{"formula": "1T-SiTe2", "sg": "P-3m1", "case": "+1% uniaxial strain along [11-20]", "xc": "r²SCAN+D3(BJ)", "lowest q = 0 optical phonon frequency ν_opt (minus sign if imaginary) [cm^-1]": 80.99}
{"formula": "Hg3Te2I2", "sg": "I213, #199", "xc": "MS1", "hole effective mass (harmonic mean over directions) [m0]": 1.045}
{"formula": "TiMoVCrC2", "sg": "P4mm, #99", "xc": "HSE", "average volume per atom [Å3/atom]": 10.9}
{"formula": "GaAl2N3", "sg": "Immm, #71", "case": "uniaxial [010] strain of -2.4%", "xc": "PET-MAD-S 1.6 (machine-learned potential)", "average volume per atom [Å3/atom]": 8.5}
{"formula": "ScCu4Zn", "sg": "F-43m", "xc": "r²SCAN", "remark": "without LO-TO splitting", "highest-frequency Γ mode without LO–TO splitting [cm^-1]": 339}
{"formula": "CuInTe2", "sg": "I-42d, #122", "case": "uniaxial [100] strain of -3%", "xc": "r²SCAN", "remark": "without LO-TO splitting", "highest-frequency Γ mode without LO–TO splitting [cm^-1]": 173}
{"formula": "Ru5Ge", "sg": "P-3m1", "xc": "PET-OMat-S (machine-learned potential)", "remark": "doubtful: the cell is unstable against strain in DFT", "c11 [GPa]": 318.9, "c12 [GPa]": 311.7, "c13 [GPa]": 142.3, "c33 [GPa]": 442.9, "c44 [GPa]": 42.07}
{"formula": "Li2GeSe3", "sg": "Cc, #9", "xc": "HISS", "calculated minimum vertical band gap [eV]": 3.165, "hole effective mass (harmonic mean over directions) [m0]": 0.590}